Q: What does DFT-r2SCAN give for a Ti-for-vanadium substitution (site 3 of 3) in HfV₃Al₂C₂ in P3m1, no. 156 (substitution level 1/12)?
A: The mean density of states in a window of roughly ±0.4 eV centred on E_F is 0.502 states/eV per atom.

Q: What does r2SCAN+rVV10 give for a Co-for-Al substitution (11-fold site) in IrAl₃ in P6₃/mmc, no. 194 (x_Co = 16.7%)?
A: The mean density of states in a window of roughly ±0.4 eV centred on E_F is 0.494 states/eV per atom.

Task: estimate the DFT-PBEsol result for a Br-for-Se substitution (site 1 of 8) in a sheet of HfTa₂TiSe₈ (substitution level 1/32).
Answer: mean density of states in a window of roughly ±0.4 eV centred on E_F 0.357 states/eV per atom

Q: What does SCAN+rVV10 give for a neutral Rh vacancy defect in LaScRhSi₂ in I4̄m2, no. 119 (25 atoms/cell)?
A: The mean density of states in a window of roughly ±0.4 eV centred on E_F is 0.406 states/eV per atom.

Task: estimate the DFT (LDA) result for Mg2Pt4AlSi3 in P-4m2.
Answer: mean density of states in a window of roughly ±0.4 eV centred on E_F 0.409 states/eV per atom

Task: estimate the vdW-DF-cx result for a neutral Au-on-Zn antisite (site 2 of 3) in Ni4AuZn3 in Pmma (32-atom cell).
Answer: mean density of states in a window of roughly ±0.4 eV centred on E_F 0.659 states/eV per atom

Task: estimate the DFT-HSE06 result for a neutral Cu vacancy (next to 2 Cu, 3 In and 4 Sn) in Cu4In3Sn in Pmm2 (32-atom cell).
Answer: mean density of states in a window of roughly ±0.4 eV centred on E_F 0.281 states/eV per atom

Q: What does DFT-r2SCAN give for Ta substituting for Zr (next to 3 C and 3 N) in Zr2TiCN2 in P3m1 (1 in 8)?
A: The mean density of states in a window of roughly ±0.4 eV centred on E_F is 0.328 states/eV per atom.

Q: What does DFT-PBEsol give for a neutral Au interstitial in SrAu2AgZn2 in P-3m1 (36-atom cell)?
A: The mean density of states in a window of roughly ±0.4 eV centred on E_F is 0.371 states/eV per atom.

Q: What does DFT-HSE06 give for a neutral Pd vacancy defect in TiNbPdZn in P4mm, no. 99 (32 atoms/cell)?
A: The mean density of states in a window of roughly ±0.4 eV centred on E_F is 0.560 states/eV per atom.

Q: What does DFT-r2SCAN give for NbRh in Pmma?
A: The mean density of states in a window of roughly ±0.4 eV centred on E_F is 0.851 states/eV per atom.

Task: estimate the DFT-PBEsol result for perovskite strontium ferrate(IV).
Answer: mean density of states in a window of roughly ±0.4 eV centred on E_F 0.240 states/eV per atom, spin polarisation near the Fermi level -33.83 % and largest local spin magnetic moment μ_spin 2.724 μ_B
As measured, it has an ordered moment of 2.7 μB (cubic perovskite, for Fe, 77 K, stoichiometric, helical order).

Task: estimate the r2SCAN+rVV10 result for NiCu₆ in P1̄, no. 2.
Answer: mean density of states in a window of roughly ±0.4 eV centred on E_F 0.449 states/eV per atom

Task: estimate the optB88-vdW result for a neutral Lu vacancy defect (next to 2 S and 4 Se) in ordered LuSe₀.₇₅S₀.₂₅ in Pm3̄m, no. 221 (32 atoms/cell).
Answer: mean density of states in a window of roughly ±0.4 eV centred on E_F 0.424 states/eV per atom

Task: estimate the optB88-vdW result for a neutral C self-interstitial in Ge₆C in R3m, no. 160 (42 atoms/cell).
Answer: mean density of states in a window of roughly ±0.4 eV centred on E_F 0.087 states/eV per atom

Q: What does HISS give for TaRu5Al4 in P4/mmm?
A: The mean density of states in a window of roughly ±0.4 eV centred on E_F is 0.360 states/eV per atom.